Calculated properties

At the DFT-PBEsol level, tetragonal ordered CsPbCl$_{1.5}$Br$_{1.5}$ in P$\bar{4}$m2, no. 115 shows an average electron effective mass of 0.22 m_0.

At the DFT-PBEsol level, trigonal Mg1 O6 Zn5 in P3m1, no. 156 (+3% [1$\bar{1}$00] uniaxial strain) shows an average electron effective mass of 0.17 m_0.

According to DFT (LDA), ferroelectric LiNbO$_3$ in R3c, no. 161 (at a pressure of 6 GPa) (remark: doubtful) has an average electron effective mass of 1.06 m_0.

According to PBE+D3(BJ), GeSi2O6 in C2 (-2.4% uniaxial strain along [100]) has an average electron effective mass of 0.66 m_0.

According to PBE+D3(BJ), HfZrSn2S8 in Pm has an average electron effective mass of 0.74 m_0.

At the DFT-PBE level, tetragonal O6 Pb2 Sn1 Ti1 in P4/mmm, no. 123 (remark: doubtful) shows an average electron effective mass of 0.76 m_0.

According to WC, rhombohedral Al1 In1 O3 in R32, no. 155 has an average electron effective mass of 0.26 m_0.

According to DFT-PBE, trigonal Al4 B1 N6 Y1 in P3m1, no. 156 has an average electron effective mass of 1.52 m_0.

At the DFT-PBE level, orthorhombic Hf1 S4 Sn1 in Imma, no. 74 (-0.75% (010) biaxial strain) (remark: doubtful: the gap is so narrow that the bands may be inverted) shows an average electron effective mass of 0.16 m_0.

At the PBE+D3(BJ) level, Ge4SSe7 in C2 (+1% biaxial strain in the (010) plane) (remark: doubtful: it relaxed to a cell whose proportions differ from the given one's by over 8%) shows an average electron effective mass of 0.50 m_0.

According to DFT-PBEsol, monoclinic Al2 Ga3 In1 N6 in Cm, no. 8 has an average electron effective mass of 0.20 m_0.

At the r2SCAN+D4 level, trigonal Br4 In1 Na1 in P3m1, no. 156 (remark: doubtful: the gap is so narrow that the bands may be inverted) shows an average electron effective mass of 0.15 m_0.

At the DFT (LDA) level, B3V3N8 in Pm (remark: doubtful: the gap is so narrow that the bands may be inverted) shows an average electron effective mass of 1.02 m_0.

According to DFT-PBE, monoclinic Al1 Ga1 In4 P6 in Cm, no. 8 (+3% [100] uniaxial strain, lateral dimensions fixed) has an average electron effective mass of 0.05 m_0.

At the PBE+D3 level, a sheet of Bi3SbTe6 (+3% biaxial strain in its plane) shows an average electron effective mass of 0.09 m_0.

According to PBE+U, rhombohedral Mg2 O6 Si1 Ti1 in R3, no. 146 has an average electron effective mass of 2.17 m_0.

According to DFT-r2SCAN, Mg2Zn3O5 in Cm (+2.4% biaxial strain in the (001) plane, other dimensions held) has an average electron effective mass of 0.27 m_0.

According to GLLB-SC, InScO3 in P3m1 (-2.4% biaxial strain in the (11-20) plane) has an average electron effective mass of 0.41 m_0.

At the DFT-PBE level, monoclinic ordered Sc$_{0.75}$In$_{0.25}$N in C2/m, no. 12 shows an average electron effective mass of 0.48 m_0.

At the optB86b-vdW level, HfTi3O8 in C2/m (-1.5% uniaxial strain along [001]) (remark: doubtful) shows an average electron effective mass of 0.95 m_0.

According to PBE+D3(BJ), BiIn2GaSe6 in R3 (+1.8% shear strain between [11-20] and [0001]) has an average electron effective mass of 0.24 m_0.

According to GFN1-xTB (tight binding), 24R-SiC in R3m (+3% biaxial strain in the (0001) plane, other dimensions held) has an average electron effective mass of 0.62 m_0. In the lab, unstrained SiC (phase not stated) shows an electron mass of 0.6 m_e.

According to DFT-PBEsol, orthorhombic Al1 In1 Mg1 O4 in Imma, no. 74 has an average electron effective mass of 0.30 m_0.

At the DFT-PBEsol level, tetragonal ordered Na$_2$S$_{0.5}$Se$_{0.5}$ in P4/mmm, no. 123 (ε$_{biax}$ = +2% in the (001) plane, all other strains zero) shows an average electron effective mass of 0.25 m_0.

At the DFT-PBE level, TaVO5 in Pmm2 (+4.5% shear strain between [010] and [001]) shows an average electron effective mass of 2.41 m_0.

According to rSCAN, tetragonal Ba2 O6 Pb1 Zr1 in P4/mmm, no. 123 has an average electron effective mass of 0.22 m_0.

According to DFT-r2SCAN, an ultrathin sheet of Bi1 Sb1 Sc2 Se4 Te2 (biaxial strain ε$_∥$ = +1%) has an average electron effective mass of 0.21 m_0.

According to DFT (LDA), orthorhombic ordered Sn$_{0.25}$Ge$_{0.25}$Si$_{0.5}$O$_2$ in Imm2, no. 44 (ε$_{biax}$ = +2% in the (010) plane, all other strains zero) has an average electron effective mass of 0.28 m_0.

At the rev-vdW-DF2 level, WMoTe4 in P-6m2 shows an average electron effective mass of 0.46 m_0.

At the DFT-PBEsol level, orthorhombic S1 Se2 Zn3 in Cmc2$_1$, no. 36 shows an average electron effective mass of 0.12 m_0.

At the DFT-PBE level, tetragonal ordered PbZr$_{0.5}$Ti$_{0.5}$O$_3$ in P4/mmm, no. 123 (remark: doubtful) shows an average electron effective mass of 0.78 m_0.

According to DFT (LDA), tetragonal Mo1 O6 Te1 in P4/mbm, no. 127 (at a pressure of 10 GPa) (remark: doubtful) has an average electron effective mass of 0.16 m_0.